Formula & Space group & Case & expt. & Method & Remark & Result \\
\hline
trigonal Ge$_{2}$Si$_{5}$C & P3m1 & 12 GPa & - & r2SCAN & - & cell volume per atom 16.4 A^3/atom \\
trigonal ZrSnS$_{2}$Se$_{2}$ & P-3m1 & - & - & PBE0 & - & calculated minimum direct band gap 2.728 eV \\
trigonal MgCu$_{7}$S$_{5}$Se$_{3}$ & P3m1 & +1.5% equibiaxial strain in (0001), other strain components zero & - & r2SCAN & - & calculated energy gap 0.00 eV \\
tetragonal RbMnCl$_{3}$ & P4/mbm & parallel spin alignment & RbMnCl3 (phase not stated): ordered moment 3.9 μB (for Mn, 4.2 K, from (100)+(003)+(101) magnetic lines, neutron diffraction) & HSE06 & - & largest atomic spin magnetic moment 4.591 μ_B \\
orthorhombic SmAuGe & Cmc2$_{1}$ & - & - & PBEsol & - & largest Au–ligand distance in the first coordination shell 2.583 Å \\
triclinic C$_{14}$H$_{10}$In$_{2}$Cl$_{4}$O$_{4}$ & P-1 & - & - & rVV10 & doubtful: it relaxed to a cell whose proportions differ from the given one's by over 8% & lowest optical-branch frequency at the BZ center (negative for an imaginary mode) 49.63 1/cm \\
trigonal Zr$_{2}$Pt$_{3}$S$_{3}$Se$_{7}$ & P3m1 & - & - & LDA & - & D(E) averaged from about 0.4 eV below to about 0.4 eV above E$_{F}$ 0.179 states/eV per atom \\
tetragonal Cd$_{2}$OTe & I-42d & (100) biaxial strain, ε = -0.75% & - & PET-OMAD-S (machine-learned potential) & - & cell volume per atom 23.3 A^3/atom \\
rhombohedral Ca$_{2}$OsBiO$_{6}$ & R-3 & -3% equibiaxial strain in (0001), other strain components zero & - & SevenNet-0 (machine-learned potential) & - & strain-induced change in total energy 25.00 meV per atom; mean biaxial stress (tension positive) -10.08 GPa \\
rhombohedral Hf$_{2}$V$_{3}$Co & R-3m & 5 GPa & - & MACE-MPA-0 (machine-learned potential) & - & cell volume per atom 15.1 A^3/atom \\
BCaCuNi$_{3}$ & P6/mmm, no. 191 & - & - & LDA & - & D(E) averaged from about 0.4 eV below to about 0.4 eV above E$_{F}$ 0.372 states/eV per atom \\
hexagonal FeGa$_{2}$Al$_{6}$ & P-62m & - & - & r2SCAN & - & cell volume per atom 15.4 A^3/atom \\